Computed values

formula  symmetry  theory  formation energy per atom [eV per atom]
Mg3Ga12Sn  P4/mmm  DFT-r2SCAN  0.03
Sr2Zn6Si3  P-62m  DFT-r2SCAN  -0.32
K$_3$Ir$_2$O$_6$  No. 148  DFT-r2SCAN  -1.28
KCdAu3(CN)6  P312  DFT-r2SCAN  0.12